Computed values

HISS predicts that the point defect Nb(Ti) (site 1 of 2) in D024 TiPd3 (P63/mmc) (1 out of 12) has a density of states within about 0.4 eV of the Fermi energy of 0.283 states/eV per atom.
HSE predicts that the point defect Sb(Ge) in Nb5BGe3 (P63/mcm) (with 16.7% antimony) has a density of states within about 0.4 eV of the Fermi energy of 0.406 states/eV per atom.
HSE12s gives the point defect Ga(B) in LaNi4B (P6/mmm) (1 out of 6) a density of states within about 0.4 eV of the Fermi energy of 0.343 states/eV per atom.
HSE predicts that the neutral point defect Hf(Mg) in MgSc2Hf (P4/mmm) (supercell of 48 atoms) has a density of states within about 0.4 eV of the Fermi energy of 0.784 states/eV per atom.
GGA-PBEsol gives Pt3CuAl2 (P4/mmm) a density of states within about 0.4 eV of the Fermi energy of 0.306 states/eV per atom.
r²SCAN gives the point defect Fe(Ni) (site 3 of 3) in Co3Ni5 (Cmmm) (1 out of 20) a density of states within about 0.4 eV of the Fermi energy of 0.916 states/eV per atom, a degree of spin polarisation around EF of -70.41 %, a net magnetic moment of the simulation cell (spin only) of 39.1 μB and a maximum site-projected spin moment of 3.015 μB.
LDA predicts that the point defect S(Te) (site 1 of 2) in TiTe2 (P63mc) (1 out of 16) has a density of states within about 0.4 eV of the Fermi energy of 0.502 states/eV per atom.
LDA gives Ti4Ir3 (P63/m) a density of states within about 0.4 eV of the Fermi energy of 0.710 states/eV per atom.
BEEF-vdW predicts that the point defect Ge(In) (site 1 of 2) in TaPt12In3 (P4/mmm) (1 out of 6) has a density of states within about 0.4 eV of the Fermi energy of 0.457 states/eV per atom.
r2SCAN+D3(BJ)-ATM gives HfTaSe2Te2 (C2/m) a density of states within about 0.4 eV of the Fermi energy of 0.440 states/eV per atom.
HSE predicts that BaAg2InSe4 (I-42m) (remark: doubtful: the average over energy may be far from the value at the Fermi level itself, and can even change the other way) has a density of states within about 0.4 eV of the Fermi energy of 0.244 states/eV per atom.
GGA-PBEsol predicts that the point defect Pd(Ag) in Ba5Ag2Sn (Fmmm) (1 out of 8) has a density of states within about 0.4 eV of the Fermi energy of 0.915 states/eV per atom.
MGGAC gives the neutral point defect Ni(Al) (14-fold site) in MgNi4Al8 (C2/m) (supercell of 26 atoms) a density of states within about 0.4 eV of the Fermi energy of 0.361 states/eV per atom.
rVV10 gives the point defect Br(S) (site 2 of 3) in Zr2S3Te (C2/m) (1 out of 18) a density of states within about 0.4 eV of the Fermi energy of 0.307 states/eV per atom.
GGA-PBEsol gives YIn3N4 (Pm-3m) a density of states within about 0.4 eV of the Fermi energy of 0.225 states/eV per atom.
r2SCAN+SOC gives Ga substituting for Ge in Ca2PtGe3 (P6/mmm) (1 in 12) a density of states within about 0.4 eV of the Fermi energy of 0.292 states/eV per atom.